Computed values

formula & symmetry & case & method & remark & result \\
\hline
trigonal Y$_{3}$NiCu$_{2}$Al$_{3}$ & P31m, trigonal & neutral Al vacancy ($\mathrm{V_{Al}}$), 27-atom supercell, referenced to the pure elements & DFT-HSE06 & doubtful: it includes the strain energy of another functional's geometry & E$_{f}$ 2.29 eV \\
orthorhombic Ca$_{2}$Zn$_{3}$InGa$_{4}$ & C222, orthorhombic & Zr substituting for Ca ($\mathrm{Zr_{Ca}}$), on 1 of 6 sublattice sites & DFT-PBEsol & - & ΔE$_{sub}$ 1.01 eV \\
tetragonal Mo$_{5}$Sb$_{4}$ & I4/m, tetragonal & Pb substituting for Sb ($\mathrm{Pb_{Sb}}$), on 1 of 12 sublattice sites & PET-MAD-S 1.6 (machine-learned potential) & - & ΔE$_{sub}$ 0.93 eV \\
monoclinic RuPSe(010) surface & P2$_{1}$/c, monoclinic & 5.9 Å thin film & DFT-HSE06 & - & VBM depth below vacuum 5.20 eV \\
Y$_{2}$CoAl$_{4}$Ge$_{2}$ & - & (001) film, approximately 10 Å thick, indexed in the ordered unit cell, with Sc on the outermost Y sites & BEEF-vdW & - & vacuum work function 3.57 eV \\
NiAlGe & F-43m & (110) surface, 3.9 Å film & DFT-PBEsol & - & calculated electronic band gap 0.00 eV \\
tetragonal ScZrS(100) surface & P4/nmm, tetragonal & 5.4 Å thin film & r2SCAN+SOC & doubtful: it includes the strain energy of another functional's geometry & surface formation energy 1.37 J/m^2 \\
Mg3VRh4 & P4/mmm & (110) surface, 4.3 Å film & DFT (LDA) & doubtful: it includes the strain energy of another functional's geometry & surface formation energy 1.94 J/m^2 \\
Mg$_{3}$AuAg$_{2}$ & - & (101) film, around 9 Å thick, {310} surface in the parent cubic setting, substitutional Li on the outermost Ag sites & DFT-PBEsol & - & density of states within about 0.2 eV of the Fermi energy 0.407 states/eV per atom \\
hexagonal Hf$_{2}$Co$_{12}$P$_{7}$ & P-6, hexagonal & - & DFT-r2SCAN & - & cell parameter a 8.828 Å; c-axis lattice parameter 3.526 Å \\
tetragonal Ti$_{4}$RhCo & P4/mmm, tetragonal & - & SevenNet-l3i5 (machine-learned potential) & - & lowest zone-center optical phonon frequency (negative if imaginary) 85.68 cm-1 \\
trigonal Ag$_{5}$Al(10-10) surface & P-3m1, trigonal & 10.0 Å thin film & DFT-HSE06 & - & density of states within about 0.2 eV of the Fermi energy 0.229 states/eV per atom \\
monoclinic Ta$_{8}$Au & C2/m, monoclinic & - & HISS & - & calculated electronic band gap 0.00 eV \\
monoclinic RbBe$_{2}$F$_{5}$ & C2, monoclinic & - & DFT-PBEsol & - & ΔH$_{f}$ -3.19 eV atom⁻¹ \\
hexagonal SiO$_{2}$ & P6$_{3}$22, hexagonal & Zn substituting for Si ($\mathrm{Zn_{Si}}$), on 1 of 12 sublattice sites & PBEsol+SOC & - & cell spin magnetic moment 2 μ_B; max. atomic spin moment m$_{s}$ 0.365 μ_B; maximum on-site orbital magnetic moment (absolute value) 0.009 μ_B \\
trigonal La$_{3}$Bi$_{2}$S & P-3m1, trigonal & - & MACE-MPA-0 (machine-learned potential) & - & ΔH$_{f}$ -1.38 eV atom⁻¹ \\
tetragonal Fe$_{2}$Ni$_{9}$Zn & P4/mmm, tetragonal & - & DFT-PBEsol & - & cell parameter a 3.499 Å; c-axis lattice parameter 10.46 Å \\
monoclinic Zr$_{4}$TaS$_{10}$ & C2/m, monoclinic & sheet, 2 monolayers & rVV10 & - & vacuum work function 5.47 eV \\
monoclinic Lu$_{2}$ZnO$_{4}$ & C2/m, monoclinic & neutral O vacancy ($\mathrm{V_{O}}$) (site 2 of 4), 28-atom supercell & HISS & - & calculated largest E$_{g}$ near the Fermi energy 3.112 eV; calculated gap between the highest occupied and lowest unoccupied levels 3.112 eV \\
monoclinic Hf$_{3}$ZrS$_{2}$Se$_{6}$ & Pm, monoclinic & sheet, 2 monolayers & HISS & - & VBM depth below vacuum 6.58 eV \\
triclinic CuWO$_{4}$(100) surface & P-1, triclinic & 4.6 Å thin film & DFT-HSE06 & not the ground state; doubtful: differences from other cells or methods may come from unequal k-meshes, smearings or other settings & max. atomic spin moment m$_{s}$ 0.285 μ_B \\
rhombohedral Ga$_{2}$Al$_{3}$P$_{5}$(11-20) surface & R3m, rhombohedral & 5.8 Å thin film & HSEsol & - & calculated minimum direct band gap 1.129 eV \\
Co3AgCu2 & P3m1 & (11-20) surface, 3.8 Å film & DFT-HSE06 & doubtful & spin polarisation of the electronic states near the Fermi level -0.89 % \\
monoclinic ZrGe$_{2}$Si$_{3}$N$_{8}$ & Cc, monoclinic & neutral Si on the Ge site ($\mathrm{Si_{Ge}}$) (site 1 of 2), 28-atom supercell, referenced to the pure elements & r2SCAN+D3(BJ)-ATM & - & E$_{f}$ -2.26 eV \\